DFT results

GGA-PBEsol predicts that a 2D sheet of Al$_{2}$SSe has a calculated energy gap of 1.9 eV.
HSE06@PBE gives O$_{6}$Pb$_{2}$SnZr (R3m) a calculated energy gap of 4.4 eV.